{"formula": "Ti4C2N", "sg": "C2/m, no. 12", "case": "ion: Cu, by: interstitial, directions: 1", "xc": "r2SCAN (on a learned potential's structures, which DFT didn't relax again where its forces were small, with any size correction from that potential's own relaxations)", "diffusion barrier for interstitial Cu [eV]": 1.22}